{"compound": "BiScS2", "space_group": "P1", "method": "r2SCAN+rVV10", "elastic stiffness C45 [GPa]": -5.2, "elastic stiffness C46 [GPa]": 0.4, "elastic stiffness C56 [GPa]": 0.0}
{"compound": "Ti2NiPt", "space_group": "P4/mmm", "method": "r²SCAN", "elastic stiffness C11 [GPa]": 234, "elastic stiffness C12 [GPa]": 158, "elastic stiffness C13 [GPa]": 152, "elastic stiffness C33 [GPa]": 299, "elastic stiffness C44 [GPa]": 101, "elastic stiffness C66 [GPa]": 109}